First-principles data

Task: estimate the LAK on r2SCAN geometries result for an H atom (neighbours Ga at 1.64 Å (which has 3 O), In at 1.98 Å (4 O); nearest O at 2.64 and 2.73 Å) at an O vacancy holding two H (charge 0; as two H on metals; the missing O was bonded to 2 In and 1 Ga; nearest metals Ga at 1.7 Å, In at 2.0 Å, In at 2.4 Å, Ga at 3.3 Å and Zn at 3.8 Å) in amorphous InGaZnO4 with a low mass density of 4.75 g cm⁻³ (remark: such values missed their lab check, which had only other elements; a learned potential made the glass).
Answer: quadrupole coupling C_Q of ²H 0.086 MHz and field-gradient asymmetry η 0.03

Task: estimate the LAK on r2SCAN geometries result for an H atom (neighbours Zn at 1.72 Å (which has 4 O), In at 1.97 Å (5 O); nearest O at 2.50 and 2.63 Å) at interstitial H (charge -1; as H on metal; nearest metals Zn at 1.7 Å, In at 2.0 Å, In at 3.0 Å, Zn at 3.1 Å and In at 3.5 Å) in amorphous In-Ga-Zn oxide (In:Ga:Zn = 5:1:3) (remark: such values missed their lab check, which had only other elements; a learned potential made the glass; usually not the lowest form at this charge).
Answer: quadrupole coupling C_Q of ²H 0.040 MHz and field-gradient asymmetry η 0.81

Task: estimate the r2SCAN meta-GGA result for an H atom (neighbours Ga at 1.54 Å (which has 3 O); nearest O at 2.48 and 2.50 Å) at interstitial H (charge -1; as H on metal; nearest metals Ga at 1.5 Å, Ga at 2.7 Å, In at 2.8 Å, Ga at 3.0 Å and Ga at 3.0 Å) in non-crystalline In–Ga–Zn oxide with [In]:[Ga]:[Zn] = 1:2:1 (remark: such values missed their lab check, which had only other elements; a learned potential made the glass; usually not the lowest form at this charge; includes a lasting rearrangement of the glass).
Answer: quadrupole coupling C_Q of ²H 0.080 MHz and field-gradient asymmetry η 0.07

Q: What does r2SCAN meta-GGA give for an H atom (neighbours In at 1.79 Å (which has 4 O); nearest O at 2.69 and 2.86 Å) at an O vacancy holding one H (charge -1; as H on metal; the missing O was bonded to 2 In, 1 Ga and 1 Zn; nearest metals Ga at 2.1 Å, In at 2.1 Å, Zn at 2.4 Å, In at 2.5 Å and In at 3.6 Å) in non-crystalline In–Ga–Zn oxide with [In]:[Ga]:[Zn] = 3:2:1 (remark: such values missed their lab check, which had only other elements; a learned potential made the glass; metals trap two of the electrons, and in HSE06 such forms are almost never as stable as charge +1; includes a lasting rearrangement of the glass)?
A: The quadrupole coupling C_Q of ²H is 0.053 MHz and the field-gradient asymmetry η is 0.03.

Task: estimate the r2SCAN meta-GGA result for an H atom (neighbours Ga at 1.70 Å (which has 3 O), Ga at 1.72 Å (3 O); nearest O at 2.67 and 2.73 Å) at an O vacancy holding two H (charge +2; as one H on metal and a hydroxyl; the missing O was bonded to 1 In and 2 Ga; nearest metals Ga at 1.8 Å, Ga at 1.9 Å, In at 2.4 Å, Ga at 3.4 Å and In at 3.8 Å) in amorphous indium gallium oxide with an atomic In:Ga ratio of 1:1 (remark: such values missed their lab check, which had only other elements; a learned potential made the glass).
Answer: quadrupole coupling C_Q of ²H 0.082 MHz and field-gradient asymmetry η 0.27

Task: estimate the LAK on r2SCAN geometries result for an H atom (neighbours Ga at 1.58 Å (which has 3 O), Ga at 1.94 Å (4 O); nearest O at 2.46 and 2.49 Å; H at 2.20 Å) at an O vacancy holding two H (charge 0; as two H on metals; the missing O was bonded to 3 Ga; nearest metals Ga at 1.9 Å, Ga at 2.0 Å, Ga at 2.4 Å, Ga at 3.3 Å and Ga at 3.4 Å) in amorphous gallium zinc oxide with an atomic Ga:Zn ratio of 2:1 (remark: such values missed their lab check, which had only other elements; a learned potential made the glass).
Answer: quadrupole coupling C_Q of ²H 0.100 MHz and field-gradient asymmetry η 0.04

Task: estimate the HSE06 on r2SCAN geometries result for an H atom (neighbours In at 1.81 Å (which has 5 O), In at 2.14 Å (5 O); nearest O at 2.76 and 2.82 Å) at an O vacancy holding one H (charge +1; as H on metal; the missing O was bonded to 3 In; nearest metals In at 1.9 Å, In at 2.3 Å, In at 2.4 Å, In at 3.4 Å and In at 4.0 Å) in amorphous form of In2O3 (remark: such values missed their lab check, which had only other elements; a learned potential made the glass).
Answer: quadrupole coupling C_Q of ²H 0.047 MHz and field-gradient asymmetry η 0.43

Task: estimate the r2SCAN meta-GGA result for an H atom (neighbours Zn at 1.67 Å (which has 3 O), In at 1.81 Å (5 O); nearest O at 2.48 and 2.57 Å) at interstitial H (charge -1; as H on metal; nearest metals Zn at 1.7 Å, In at 1.8 Å, Ga at 2.8 Å, In at 3.2 Å and Zn at 3.2 Å) in non-crystalline In–Ga–Zn oxide with [In]:[Ga]:[Zn] = 1:3:2 (remark: such values missed their lab check, which had only other elements; a learned potential made the glass; the structure isn't a minimum in HSE06; usually not the lowest form at this charge).
Answer: quadrupole coupling C_Q of ²H 0.064 MHz and field-gradient asymmetry η 0.47